First-principles data

compound & case & functional & ⁷³Ge quadrupolar coupling constant [MHz] & local spin population from Voronoi analysis [electrons] \\
\hline
rutile germania & iridium atom occupying a germanium lattice site, charge +1, spin 1, about D2h symmetry, nucleus: Ge with 6 O at 1.87 to 1.95 Å, 3.47 Å from the atom with the most spin, mean of 4 alike & PBEsol on HSE06 geometries & 17.4 & -0.001 \\